Calculated properties

[GGA-PBEsol] Ni2InSb (Pmn21), (100) surface, 5.8 Å film: average nearest-neighbor distance ⟨dNN⟩ = 2.529 Å, slab thickness between the outermost nuclei = 4.256 Å, smallest interatomic separation = 2.479 Å
[GGA-PBEsol] (010)-oriented orthorhombic ReCoP surface (Pnma), t_film = 5.6 Å: average nearest-neighbor distance ⟨dNN⟩ = 2.248 Å, slab thickness between the outermost nuclei = 3.927 Å, smallest interatomic separation = 2.185 Å
[r2SCAN+D3(BJ)] monoclinic SnPtS2Se2 (P2/m), free-standing 2D crystal, thickness of 2 layers: average nearest-neighbor distance ⟨dNN⟩ = 2.465 Å, thickness between the outermost atoms = 8.651 Å, avg. interlayer spacing = 5.776 Å
[DFT-LDA] TiIrO4 (Cmmm), (100) surface, 12.7 Å film: average nearest-neighbor distance ⟨dNN⟩ = 1.901 Å, slab thickness between the outermost nuclei = 11.95 Å, smallest interatomic separation = 1.829 Å
[GGA-PBE] (010)-oriented orthorhombic FeCoB surface (Pbcm), t_film = 5.0 Å: average nearest-neighbor distance ⟨dNN⟩ = 1.973 Å, slab thickness between the outermost nuclei = 4.052 Å, smallest interatomic separation = 1.809 Å
[GGA-PBEsol] (010)-oriented monoclinic PtNiGe2 surface (P21/m), t_film = 5.4 Å: average nearest-neighbor distance ⟨dNN⟩ = 2.357 Å, slab thickness between the outermost nuclei = 3.570 Å, smallest interatomic separation = 2.295 Å
[PBE+D3(BJ)] 2H-WSSe (P63mc), sheet, 4 layers: average nearest-neighbor distance ⟨dNN⟩ = 2.453 Å, thickness between the outermost atoms = 21.98 Å, avg. interlayer spacing = 6.238 Å
[GGA-PBEsol] (100)-oriented tetragonal WIrO4 surface (P-421m), t_film = 9.2 Å: average nearest-neighbor distance ⟨dNN⟩ = 1.904 Å, slab thickness between the outermost nuclei = 9.070 Å, smallest interatomic separation = 1.813 Å
[GGA-PBEsol] B2 CoFe (Pm-3m), (110) surface, 4.0 Å film: average nearest-neighbor distance ⟨dNN⟩ = 2.348 Å, slab thickness between the outermost nuclei = 2.000 Å, smallest interatomic separation = 2.348 Å
[GGA-PBE] (100)-oriented orthorhombic RhIrO4 surface (Cmmm), t_film = 6.4 Å: average nearest-neighbor distance ⟨dNN⟩ = 1.962 Å, slab thickness between the outermost nuclei = 5.728 Å, smallest interatomic separation = 1.919 Å
[GGA-PBE] TiNbO4 (Cmmm), (100) surface, 10.0 Å film: average nearest-neighbor distance ⟨dNN⟩ = 1.932 Å, slab thickness between the outermost nuclei = 9.184 Å, smallest interatomic separation = 1.829 Å
[GGA-PBE] (100)-oriented monoclinic W2Mo surface (C2/m), t_film = 9.5 Å: average nearest-neighbor distance ⟨dNN⟩ = 2.670 Å, slab thickness between the outermost nuclei = 7.662 Å, smallest interatomic separation = 2.648 Å
[GGA-PBEsol] (11-20)-oriented PbSb2O6-type CaSb2O6 surface, t_film = 10.5 Å: average nearest-neighbor distance ⟨dNN⟩ = 2.003 Å, slab thickness between the outermost nuclei = 9.875 Å, smallest interatomic separation = 1.864 Å
[PBE+D3(BJ)] monoclinic TiSnS4 (C2/m), free-standing 2D crystal, layer count 1: average nearest-neighbor distance ⟨dNN⟩ = 2.472 Å, thickness between the outermost atoms = 2.923 Å, unit-cell edge length a = 3.516 Å, cell parameter along the b axis = 6.220 Å
[GGA-PBE] (110)-oriented monoclinic Nb6C5 surface (C2/m), t_film = 9.1 Å: average nearest-neighbor distance ⟨dNN⟩ = 2.092 Å, slab thickness between the outermost nuclei = 8.024 Å, smallest interatomic separation = 2.029 Å
[r²SCAN] (11-20)-oriented rhombohedral CdHgTe2 surface (R3m), t_film = 9.4 Å: average nearest-neighbor distance ⟨dNN⟩ = 2.784 Å, slab thickness between the outermost nuclei = 7.535 Å, smallest interatomic separation = 2.775 Å